First-principles data

## D022 TaAl3 (space group I4/mmm)
r2SCAN results
density of states within about 0.4 eV of the Fermi level: 0.166 states/eV per atom

## RuCoGa2 (space group Fm-3m)
LDA results
formation energy: -0.34 eV/atom